Si vacancy with added 2 H near the interface of SiO2 on the polar faces of 4H-SiC, at a depth of 3.2 Å in 4H-SiC, measured from interface 1 between its Si face (0001) and SiO₂ by r2SCAN (remark: one site in one model; a broken-symmetry spin state; the same calculation in HSE06 missed its lab check) => 0/-1 CTL referenced to the 4H-SiC VBM 1.01 eV